Calculated properties

We ran HSE06 on Au1 La1 O2 (No. 166) ((0001) in-plane biaxial strain of +1%) and found that its strain normal to the (0001) plane is -0.718 %.